compound, space group, functional, result
Ca2TaTiO6, R3, MACE-MPA-0 (machine-learned potential), polycrystalline shear modulus in the Voigt-Reuss-Hill approximation 70.58 GPa; Young's modulus (Voigt–Reuss–Hill average) 184.2 GPa; single-crystal elastic constant C11 278.7 GPa; single-crystal elastic constant C12 131.1 GPa; single-crystal elastic constant C13 112.7 GPa; single-crystal elastic constant C33 185.6 GPa
ZnInPS, R3m, MACE-MPA-0+D3(BJ) (machine-learned potential), polycrystalline shear modulus in the Voigt-Reuss-Hill approximation 26.57 GPa; Young's modulus (Voigt–Reuss–Hill average) 70.58 GPa; single-crystal elastic constant C11 108.3 GPa; single-crystal elastic constant C12 48.39 GPa; single-crystal elastic constant C13 43.14 GPa; single-crystal elastic constant C33 131.8 GPa
CdGaSbS, R3m, SevenNet-l3i5+D3(BJ) (machine-learned potential), polycrystalline shear modulus in the Voigt-Reuss-Hill approximation 15.94 GPa; Young's modulus (Voigt–Reuss–Hill average) 42.85 GPa; single-crystal elastic constant C11 71.46 GPa; single-crystal elastic constant C12 36.32 GPa; single-crystal elastic constant C13 31.96 GPa; single-crystal elastic constant C33 69.08 GPa
MnLi3Zn4, "P4/mmm, No. 123", MACE-MPA-0 (machine-learned potential), polycrystalline shear modulus in the Voigt-Reuss-Hill approximation 20.90 GPa; Young's modulus (Voigt–Reuss–Hill average) 53.75 GPa; single-crystal elastic constant C11 79.84 GPa; single-crystal elastic constant C12 15.16 GPa; single-crystal elastic constant C13 38.11 GPa; single-crystal elastic constant C33 42.25 GPa
Zr2TlN, "P63/mmc, No. 194", SevenNet-0 (machine-learned potential), polycrystalline shear modulus in the Voigt-Reuss-Hill approximation 30.88 GPa; Young's modulus (Voigt–Reuss–Hill average) 85.35 GPa; single-crystal elastic constant C11 164.8 GPa; single-crystal elastic constant C12 86.40 GPa; single-crystal elastic constant C13 106.4 GPa; single-crystal elastic constant C33 160.0 GPa
Pd2Cu7Sn3, "Imm2, No. 44", MACE-MPA-0 (machine-learned potential), polycrystalline shear modulus in the Voigt-Reuss-Hill approximation 35.23 GPa; Young's modulus (Voigt–Reuss–Hill average) 96.20 GPa; VRH Poisson's ratio 0.365; polycrystalline P-wave velocity 4.187 km s⁻¹; shear sound speed (polycrystalline) 1.929 km s⁻¹; Debye temperature from elastic wave velocities 263.4 K
WTiCo8Al2, "P3m1, No. 156", PET-OMat-S (machine-learned potential), polycrystalline shear modulus in the Voigt-Reuss-Hill approximation 73.44 GPa; Young's modulus (Voigt–Reuss–Hill average) 193.5 GPa; single-crystal elastic constant C11 297.5 GPa; single-crystal elastic constant C12 127.8 GPa; single-crystal elastic constant C13 108.0 GPa; single-crystal elastic constant C33 306.4 GPa
ordered In0.5Al0.5P0.5Sb0.5, "P2221, No. 17", PBEsol, polycrystalline shear modulus in the Voigt-Reuss-Hill approximation 29.30 GPa; Young's modulus (Voigt–Reuss–Hill average) 75.51 GPa; VRH Poisson's ratio 0.288; estimated Vickers hardness (empirical correlation) 4.425 GPa; polycrystalline P-wave velocity 4.663 km s⁻¹